| formula | space group | theory | result |
|---|---|---|---|
| Sr4Mn3O8Cl2 | I4/mmm | r2SCAN+U | electron effective mass for density of states calculations 0.82 mₑ; conduction band effective density of states N_c at 300 K 1.9e+19 cm^-3; gap to the next-higher conduction band in the same spin channel 0.46 eV; m_h 4.9 mₑ; m_dh* 4.0 mₑ; effective DOS N_v (T = 300 K) 2e+20 cm^-3 |
| orthorhombic TlAuPuSe3 | No. 63 | r2SCAN+rVV10 | Tl 6s orbital occupancy per atom 1.9; Tl 6s-band center vs. VBM (occupied states) -4.67 eV; Tl 6p orbital occupancy per atom 0.9; Au 5d orbital occupancy per atom 9.5; Au 5d-band center vs. VBM (occupied states) -4.01 eV; Pu 6d orbital occupancy per atom 2.4 |
| tetragonal BaZnPF | No. 129 | r2SCAN | average Bader volume of Ba 24.4 Å3; average Bader volume of Zn 13.8 Å3; average Bader volume of P 28.6 Å3; average Bader volume of F 14.6 Å3 |
| cubic InF3 | No. 221 | r2SCAN | elastic constant C11 241 GPa; elastic constant C12 25.0 GPa; elastic constant C44 14.6 GPa |
| orthorhombic CdZn3Se4 | No. 38 | r2SCAN+rVV10 | E(VB) − E(VB−1) 0.00 eV |
| TaNbVO6 | P-31c | r2SCAN+U | volume 11.2 Å^3/atom |
| CH3NH3SnCl3 | Pm | r2SCAN+rVV10 | nitrogen electric field gradient (V_zz) 1.46 ×10²¹ V/m²; η of the EFG at N 0.51; abs(C_Q) for N 0.720 MHz; highest N NQR frequency 0.632 MHz; tin electric field gradient (V_zz) -10.3 ×10²¹ V/m²; η of the EFG at Sn 0.14 |
| Fe2Te3S | Pm | r2SCAN | net magnetization 0.019 T; P(E_F) 3 % |